DFT results

boron nitride (space group No. 42) by r2SCAN+rVV10 → lowest optical-branch frequency at the BZ center (negative for an imaginary mode) 765.5 1/cm
LuCo₄B₄ (space group No. 137) by GGA-PBE → V/N 10 Å³ per atom
CsKSnCl6 (space group P4/nmm) by GGA-PBEsol → V/N 29 Å³ per atom
fluorite-type barium fluoride, +1.6% uniaxial strain along [111], other dimensions held by PET-OMat-S (machine-learned potential) → strain-induced change in total energy 1.340 meV atom⁻¹, tension-positive uniaxial stress 1.274 GPa
InAl₃P₂As₂ (space group No. 25), -0.8% uniaxial strain along [100] by PBEsol+D3 → directionally averaged hole effective mass (harmonic mean) 0.247 m0
GeBi₄Te₇ (space group No. 164) by rev-vdW-DF2 → V/N 33 Å³ per atom
MgZn₄O₅ (space group No. 156), +1% uniaxial strain along [1-100] by GGA-PBEsol → effective mass of electrons 0.19 m0
zirconium oxysulfide (space group No. 115), at 10 GPa by DFT-LDA → calculated bandgap energy 1.9 eV